At the r2SCAN+rVV10 level, BiGaSe (P3m1) shows an interband ε_2 at 0.5 eV of 0.00, an interband ε_2 at 0.75 eV of 0.00, an interband ε_2 at 1 eV of 0.00, an interband ε_2 at 1.25 eV of 0.18, an interband ε_2 at 1.5 eV of 0.40 and an interband ε_2 at 2 eV of 2.1.